Calculated properties

Calculations on AgCu2Ga (P-6m2, no. 187) with PBEsol yield an electronic DOS in a window of about ±0.2 eV centered on the Fermi energy of 0.224 states/eV per atom, a Fermi velocity averaged over the Fermi surface of 9.786 10⁵ m/s, a shear modulus (VRH average) of 46.06 GPa, an aggregate Young's modulus Y (VRH) of 123.5 GPa, an elastic stiffness constant C11 of 189.1 GPa and an elastic stiffness constant C12 of 103.5 GPa. With HSE06, we obtain for Pt5Mg (P4/mmm) an electronic DOS in a window of about ±0.2 eV centered on the Fermi energy of 0.815 states/eV per atom, an elastic stiffness constant C11 of 344.9 GPa, an elastic stiffness constant C12 of 103.0 GPa, an elastic stiffness constant C13 of 201.7 GPa, an elastic stiffness constant C33 of 269.5 GPa and an elastic stiffness constant C44 of 83.51 GPa. With LDA, we obtain for NbRh2Cu (P4/mmm) an electronic DOS in a window of about ±0.2 eV centered on the Fermi energy of 0.249 states/eV per atom and a Fermi velocity averaged over the Fermi surface of 5.013 10⁵ m/s. With vdW-DF3-opt1, we obtain for NbTa2C2 (R-3m) an electronic DOS in a window of about ±0.2 eV centered on the Fermi energy of 0.327 states/eV per atom. With LDA, we obtain for In4Sc3Si2 (P-62m, no. 189) an electronic DOS in a window of about ±0.2 eV centered on the Fermi energy of 0.513 states/eV per atom. Calculations on La3RuZn2 (P4/mmm) (-0.8% biaxial strain in the (001) plane) with LAK yield an electronic DOS in a window of about ±0.2 eV centered on the Fermi energy of 0.917 states/eV per atom. Calculations on GePd3 (Pm-3m, no. 221) (on the lattice of Pd3Sn) with r²SCAN yield an electronic DOS in a window of about ±0.2 eV centered on the Fermi energy of 0.348 states/eV per atom and a Fermi velocity averaged over the Fermi surface of 2.222 10⁵ m/s. With r²SCAN, we obtain for ordered WVSi1.5Ge0.5 (Pm, no. 6) an electronic DOS in a window of about ±0.2 eV centered on the Fermi energy of 0.560 states/eV per atom. Calculations on Hg3K6O (C2/m, no. 12) (at 2 GPa) with optPBE-vdW yield an electronic DOS in a window of about ±0.2 eV centered on the Fermi energy of 0.552 states/eV per atom. Calculations on P2PbSi (I-42d, no. 122) with LDA (VWN) yield an electronic DOS in a window of about ±0.2 eV centered on the Fermi energy of 0.027 states/eV per atom. Calculations on ordered In0.4Al0.6P0.6Sb0.4 (R3m, no. 160) (on the lattice of Ga2Al3P3Sb2) with PBEsol yield an electronic DOS in a window of about ±0.2 eV centered on the Fermi energy of 0.094 states/eV per atom. Calculations on AsGeMo (P4/nmm, no. 129) with rSCAN yield an electronic DOS in a window of about ±0.2 eV centered on the Fermi energy of 0.741 states/eV per atom. Calculations on In2GaAs2Sb (P3m1) (+1.6% uniaxial strain along [0001], other dimensions held) with HSE06 yield an electronic DOS in a window of about ±0.2 eV centered on the Fermi energy of 0.038 states/eV per atom. With r²SCAN, we obtain for Al3GaN2As2 (Cmm2) an electronic DOS in a window of about ±0.2 eV centered on the Fermi energy of 0.123 states/eV per atom. With vdW-DF-cx, we obtain for B3GaN2Sb2 (Imm2, no. 44) an electronic DOS in a window of about ±0.2 eV centered on the Fermi energy of 0.203 states/eV per atom. With LDA, we obtain for NbW2 (Cmcm, no. 63) (+1.2% biaxial strain in the (100) plane) an electronic DOS in a window of about ±0.2 eV centered on the Fermi energy of 0.419 states/eV per atom, an E_strain of 7.430 meV/atom and a mean in-plane stress (negative in compression) of 6.235 GPa.